Formula & Space group & Method & Incompressibility [GPa] \\
\hline
TiSnSe4 & P2/m & r²SCAN+rVV10 & 34 \\
HoCsSiS4 & P2_12_12_1 & r²SCAN+rVV10 & 29 \\
Mg3AgAu12 & P4/mmm & r²SCAN & 130 \\
C14H10N2O & P-1 & r²SCAN+rVV10 & 14 \\
Ti-Zn-Al compound Ti6ZnAl2 & C2/m & r²SCAN & 119 \\
magnesium vanadium oxide (MgV5O10) & P1 & r²SCAN+U & 149 \\
Y2Ni3RuGa4 & P-4m2 & r²SCAN & 126 \\
Sc6As3SeS2 & C2/m & r²SCAN & 93 \\